## RhAuSn₂ [P3̄m1, #164]
r²SCAN results
D_calc: 10.80 g cm⁻³
average nearest-neighbor distance: 2.711 Å
unit-cell edge length a: 4.157 Å
c-axis length: 5.517 Å
mean bond length between the Rh site and its 8 nearest neighbours: 2.711 Å

## KBa2O6I [Fm-3m]
HSE06 results
D_calc: 5.533 g cm⁻³
average nearest-neighbor distance: 2.166 Å
unit-cell edge length a: 8.636 Å
mean bond length between the K site and its 6 nearest neighbours: 2.451 Å